With r2SCAN+rVV10, we obtain for PtGe₂ (110) (Pnnm)/NiFe₂O₄ (100) (Imma) [spinel (110)] a shortest distance across of 1.82 Å and an interface dipole of -0.63 eV.
With r²SCAN, we obtain for VPt₂ deposited on SiGe (110) an interface energy of -0.43 J/m².
Calculations on Cmcm Nb2B3(010) on Pnma MgB4(101) with r2SCAN+rVV10 with HSE06 band edges (remark: this method failed a lab check: a barrier's change between two metals on one substrate) yield an electron barrier of 0.49 eV and a hole barrier of 0.18 eV.
Calculations on YCuS₂ (101) (Pnma)/Bi₂Se₃O₁₀ (100) (C2/c) with r2SCAN+rVV10 yield a work of separation of 0.48 J/m², a shortest distance across of 2.16 Å and an interface dipole of 0.40 eV.
With r2SCAN with HSE06 band edges, we obtain for HfNi₂Si₂ deposited on diamond (110) (remark: this method failed its lab check) an electron barrier of 4.34 eV and a hole barrier of 0.96 eV.
With r2SCAN+rVV10, we obtain for MoSi₂ (110) (I4/mmm)/Bi₂SiO₅ (100) (Cmc2₁) (remark: this method failed a lab check: work of separation) a work of separation of 1.56 J/m².
With r2SCAN with HSE06 band edges, we obtain for PdSi deposited on ZnTe (110) (remark: this method failed a lab check: a barrier's change between two contacts on one III–V crystal; this method failed a lab check: a barrier's change between two nitrides or other such compounds on Si or Ge) an electron barrier of 1.17 eV and a hole barrier of 0.79 eV.
Calculations on Sr3W on amorphous ZrO2 with r2SCAN with HSE06 band edges (remark: a learned potential made the glass; doubtful) yield a hole barrier of 4.316 eV.